Computed values

DFT-PBEsol run on C [Fd-3m], (110) surface, 3.8 Å film, hydrogen-capped finished: electron affinity = 1.08 eV
PBE+D3(BJ) run on CdI2-type magnesium iodide [P-3m1, no. 164], isolated sheet, 1 layer finished: electron affinity = 2.69 eV
RPBE run on ordered CuIn0.5Al0.5O2 [C2/m, no. 12], (010) facet, 7.7 Å film finished: electron affinity = 4.18 eV
HSE06@PBE run on GaAl2As3 [P3m1], (11-20) surface, 10.0 Å film finished: electron affinity = 4.24 eV
HSE06@PBE run on ordered Ga0.5Al0.5N, film, in (11-20) orientation,, about 8 Å thick finished: electron affinity = 3.29 eV
vdW-DF run on PbSbAsO6 [P312, no. 149], (11-20) facet, 10.4 Å film finished: electron affinity = 4.80 eV
HSE06@PBE run on MoSTe [Cm], sheet, 2 layers (remark: doubtful) finished: electron affinity = 3.21 eV
PBEsol+D3(BJ) run on Zn3GeO4 [R3m, no. 160], (11-20) facet, 5.1 Å film finished: electron affinity = 4.21 eV